1. Cs2KCl3 in P-3m1: HSE06 E_form -2.06 eV per atom
2. Zn4SeS2Te in Cm: r2SCAN (remark: doubtful) average high-frequency dielectric constant 6.260, directionally averaged long-wavelength refractive index 2.502
3. Sr3OS2 in P-3m1: MS2 (remark: doubtful: it includes the strain energy of another functional's geometry) E_form -2.41 eV per atom
4. In3AlP3Sb in R3m: HISS+SOC calculated Eg 0.15 eV
5. Ta2RuAl in Immm: PBEsol wavenumber of the lowest-lying optical phonon at the Brillouin zone centre (negative if imaginary) 127.6 cm^-1, electron-phonon coupling constant λ 0.494, electron mean free path λ (300 K) 5.117 nm
6. Mn2CoAl3 in P4/mmm: PBEsol elastic constant C13 119.5 GPa, elastic constant C33 163.4 GPa, elastic constant C44 142.9 GPa, highest spin magnetic moment among all atomic sites 2.278 Bohr magnetons, ν_VRH 0.238, speed of sound (longitudinal, polycrystalline) 7.043 km s⁻¹
7. Na2PdF6 in P-3m1: PBEsol E_form -1.99 eV per atom
8. Ti2PdPtGe2 in P-4m2: rev-vdW-DF2 cell volume per atom 17.7 Å³/atom